Simulation summary

crystal  functional  result
Ge hopping along NH(for O)-Si⁴⁺-O at a Si(001)/SiO2 interface, model A (around 3: Si-O-Si 124° and 162°) at -5.0% strain  PET-MAD (a learned potential)  defect formation energy relative to the atom in c-Si 4.59 eV; reaction energy of the hop 0.345 eV
Ba diffusion step along O-Si⁴⁺-O in a-SiO2 (model A, site 5, θ(Si-O-Si) = 119°, 156°)  PET-MAD (a learned potential)  defect formation energy relative to the atom in c-Si -3.92 eV; reaction energy of the hop -3.11 eV
phosphorus diffusion via the O–Si⁴⁺–O path around site 5 (∠Si–O–Si = 129° and 154°) in Si(110)/SiO2 interface model C  HSE06 (VASP, on relaxed structures, arrangements: 3)  defect formation energy relative to the atom in c-Si 3.31 eV; reaction energy of the hop -0.220 eV
Ge hopping along O-Si⁴⁺-O at a Si(110)/SiO2 interface, model D (around 8: Si-O-Si 127° and 136°)  HSE06  defect formation energy relative to the atom in c-Si 3.17 eV; reaction energy of the hop 1.10 eV; migration barrier 1.99 eV
O–Si⁴⁺–O hop of As around site 4 (∠Si–O–Si = 127° and 132°) in model F of a thick Si(001)–SiO2 interface at strain ε = +4.0%  PET-MAD (a learned potential)  defect formation energy relative to the atom in c-Si 3.96 eV; reaction energy of the hop 2.37 eV
Na migrating along O-Si⁴⁺-O in a-SiO2 (model D, around site 18, Si-O-Si angles 116° and 148°)  r²SCAN (VASP, on a learned potential's structure)  defect formation energy relative to the atom in c-Si -1.49 eV; migration barrier 3.74 eV
interfacial Tl migration in Si(110)/SiO2 at ε = -8.0% (model A, O–Si⁴⁺–O path around site 17, θ(Si–O–Si) = 135° and 117°)  PET-MAD (a learned potential)  defect formation energy relative to the atom in c-Si -2.21 eV; reaction energy of the hop 4.23 eV
As hopping along CH2(for O)-Si⁴⁺-NH(for O) at a Si(111)/SiO2 interface, model D (around 27: Si-O-Si 148° and 131°)  PET-MAD (a learned potential)  defect formation energy relative to the atom in c-Si 4.00 eV; reaction energy of the hop 1.03 eV
Si migration along the O-Si⁴⁺-O path at the Si(001)/SiO2 interface under -3.0% strain (model B, around site 1, Si-O-Si angles 123° and 150°)  HSE06  defect formation energy relative to the atom in c-Si 4.51 eV; reaction energy of the hop -0.837 eV; migration barrier 0.455 eV
a-SiO2 model A at +4.5% applied strain with N migrating along O-Si(IV)-O around site 59 (Si-O-Si = 133° and 174°)  PET-MAD (a learned potential)  defect formation energy relative to the atom in c-Si 3.36 eV; reaction energy of the hop 0.918 eV
K hopping along O-Si⁴⁺-O in amorphous SiO2, model D (around 16: Si-O-Si 115° and 123°)  PET-MAD (a learned potential)  defect formation energy relative to the atom in c-Si -7.89 eV; reaction energy of the hop 0.0235 eV
O hopping along Si⁰-Si²⁺-NH(for O) at a Si(001)/SiO2 interface, model B (entry 33: Si-Si 2.37 Å, Si-O-Si 143°) at -4.0% strain  PET-MAD (a learned potential)  defect formation energy relative to the atom in c-Si -1.01 eV; reaction energy of the hop 4.21 eV
Si hopping along Si³⁺-C(for Si³⁺)-O at a Si(001)/SiO2 interface, model B (entry 1: Si-Si 2.26 Å, Si-O-Si 123°) at +1.0% strain  PET-MAD (a learned potential)  defect formation energy relative to the atom in c-Si 0.0281 eV; reaction energy of the hop 0.520 eV
elementary diffusion step of palladium along an O-Si⁴⁺-O linkage in amorphous SiO2 (structure C, around site 60, Si-O-Si bridging angles 131° and 129°)  PET-MAD (a learned potential)  defect formation energy relative to the atom in c-Si 1.90 eV; migration barrier 2.56 eV
C migration along the CH2–Si⁴⁺–O pathway (CH2 in place of O) at the Si(110)/SiO2 interface (model D, around site 18, Si–O–Si bond angles of 130° and 127°)  PET-MAD (a learned potential)  defect formation energy relative to the atom in c-Si -0.104 eV; reaction energy of the hop 4.77 eV
a-SiO2 model A at +4.0% applied strain with Zn migrating along O-Si(IV)-O around site 80 (Si-O-Si = 138° and 171°)  PET-MAD (a learned potential)  defect formation energy relative to the atom in c-Si 1.93 eV; reaction energy of the hop 0.298 eV